Calculated properties

According to DFT (LDA), Mg substituting for Ag in Ag2CuSbSe4 (I-42m) (1 in 8) (remark: doubtful: it includes the strain energy of another functional's geometry) has a substitution energy of -2.47 eV.
At the DFT (r2SCAN) level, the point defect Nb_{Cu} in Cu2ZnGeTe4 (I-42m, tetragonal) (substitution level 1/8) shows a substitution energy of 1.39 eV.
According to DFT (r2SCAN), the point defect Ag_{Pt} (8-fold site) in YPt3As (I4mm, tetragonal) (substitution level 1/15) has a substitution energy of 1.15 eV.
According to BLYP+D3(BJ), the point defect Cd_{Ga} (4-fold site) in MgZnGa4O8 (C2/m, monoclinic) (substitution level 1/8) (remark: doubtful: it includes the strain energy of another functional's geometry) has a substitution energy of 3.34 eV.
According to rMS-RPBEl, As substituting for O (site 2 of 3) in BaSn2O3 (Pca21) (1 in 12) (remark: doubtful: it includes the strain energy of another functional's geometry) has a substitution energy of 3.78 eV.
At the DFT-PBEsol level, the point defect Sn_{Ge} in ZnGePAs (I212121, orthorhombic) (substitution level 1/8) shows a substitution energy of 0.12 eV.
According to SG4, the point defect S_{Te} in PtTe (R-3m, rhombohedral) (substitution level 1/14) (remark: doubtful: it includes the strain energy of another functional's geometry) has a substitution energy of 0.30 eV.
At the hybrid DFT (HSE06) level, the point defect Fe_{Ru} in VRu2Ga (Fm-3m, cubic) (substitution level 1/16) shows a substitution energy of 1.93 eV.
According to PET-MAD-S 1.6 (machine-learned potential), the point defect Na_{Zn} in CuZn (R-3m, rhombohedral) (doped at 1 in 16, biaxially strained by +1.5% in the (111) plane) has a substitution energy of 1.37 eV.
According to PET-MAD-S 1.6 (machine-learned potential), the point defect C_{P} in Al2PBi (I-42d, tetragonal) (substitution level 1/8) has a substitution energy of 1.76 eV.
According to DFT-PBEsol, the point defect S_{Br} in RhTe6Br3 (R-3c, rhombohedral) (substitution level 1/12) (remark: doubtful: it includes the strain energy of another functional's geometry) has a substitution energy of 1.68 eV.
At the r2SCAN-L level, the point defect Ni_{Ir} in MgIrCuAl (F-43m, cubic) (substitution level 1/8) (remark: doubtful: it includes the strain energy of another functional's geometry) shows a substitution energy of 0.81 eV.
According to DFT (r2SCAN), the point defect Hf_{Lu} in LuCuO2 (P63/mmc, hexagonal) (substitution level 1/8) (remark: doubtful) has a substitution energy of 2.14 eV.
At the rVV10 level, Te substituting for P in BaSrAg2P2 (P-3m1) (1 in 8) (remark: doubtful: it includes the strain energy of another functional's geometry) shows a substitution energy of 0.10 eV.
At the hybrid DFT (HSE06) level, the point defect Bi_{Te} (site 1 of 2) in CdZn5S4Te2 (P3m1, trigonal) (substitution level 1/8) (remark: doubtful: it includes the strain energy of another functional's geometry) shows a substitution energy of 2.04 eV.
At the DFT (r2SCAN) level, the point defect Se_{As} in rocksalt InAs (Fm-3m, cubic) (substitution level 1/16) shows a substitution energy of -1.24 eV.